DFT results

SmMnSbO (P4/nmm) / r2SCAN meta-GGA / maximum atomic-sphere spin moment excluding 4f moments 4.01 μ_B